DFT results

- an O vacancy holding one H in amorphous In-Ga-Zn oxide (In:Ga:Zn = 2:1:3), mean over sites, Fermi level at the conduction band minimum, against ½O2 and ½H2: HSE06 (relaxed in HSE06) (remark: a learned potential made the glass; not checked against measurements) formation energy in charge state +1 2.90 eV